We ran rev-vdW-DF2 on the band of the O-H stretch of weakly hydrogen-bonded OH bonded to Si (the higher in wavenumber of 2 such; one mode per cell) at the reacting site after the step O-SiMe3* + ZnEt2 → O-ZnEt* + SiMe3Et (earlier: SiMe3(NMe2) binds at O-H and loses NMe2 as HNMe2) on Q³ α-cristobalite SiO₂(101) surface (4.9 SiOH nm⁻²) (1.6 nm² supercell) (remark: the product may have lower forms) and found that its mean bond length ⟨r⟩ of the stretching bonds is 0.974 Å.
When SiF₃N(CH₃)₂* dissociation to N(CH₃)₂* and SiF₃* on the mixed Ni/Si termination of NiSi(010) (b < a < c setting) is calculated with RPBE//rev-vdW-DF2, the TS energy vs. gas-phase reactant is 0.97 eV.
When the aqueous cleavage of the Si-Ge bond of Si(OH)3-Ge(SiH3)3 (a cluster model of SiGe) by water (3 further explicit waters, in pure water, associative path) is calculated with ωB97M-V/SMD//B3LYP-D4 (remark: this method missed its lab check; ωB97M-V's barriers for Ge and SiGe are far above those from measured etch rates), the ΔG‡ at 25 °C (maximum rise in G from the reactants or any prior minimum) is 64.6 kJ mol⁻¹ and the log10 of the per-bond transition state theory rate in s⁻¹ at 25 °C in pure H2O is 1.5.
When the point defect V_O in rutile (TiO₂) (charge 0, spin 1, about C1 symmetry, nucleus: Ti with 6 O at 1.98 to 2.05 Å, 7.52 Å from the atom with the most spin) is calculated with HSE (remark: hardly checked against measurements for such a metal; much of the isotropic part may be the PAW potential's error; the orbital term is left out, and may be large), the ⁴⁷Ti isotropic hyperfine coupling constant is 14.6 MHz.